DFT results

formula; case; method; remark; Ti 2p3/2 core-level binding energy (CLBE, Fermi-level reference, aligned to one measured peak) [eV]
p(2×1)-O/W(110) (0.5 ML, threefold hollow); "Ti atom (in Cl3Ti; bonded to 3 Cl, and to 2 O of the surface) of the adsorbed product of the step TiCl4 → TiCl3* + Cl*, adsorbed at a surface density of 0.88 × 10¹⁴ per cm²"; r²SCAN ΔSCF on r²SCAN+rVV10 geometries; "its lab check passed, but had no case like this; its calibration, in a metal, may not carry over; the product may have lower forms; less sure for a transition metal in a compound"; 455.56